Compound	Case	Functional	Remark	Initial-state O 1s core-level binding energy shift relative to the O average in the defect-free film [eV]	Initial-state O 1s core-level shift (CLS) from the same atom's binding energy in the pristine structure [eV]
amorphous Ga-Zn mixed oxide with a molar Ga-to-Zn ratio of 5:1	O atom (bonded to 3 Ga; 3.82 Å from the defect) at interstitial H (charge -1; as a hydroxyl; nearest metals Ga at 2.4 Å, Zn at 2.5 Å, Zn at 2.5 Å, Ga at 2.6 Å and Ga at 2.7 Å)	r²SCAN	not checked against measurements; a learned potential made the glass; metals trap two of the electrons; includes a lasting rearrangement of the glass; without the cell's charged background, about 0.2 eV higher per unit of positive charge; with the core hole its sign may differ	-0.12	0.28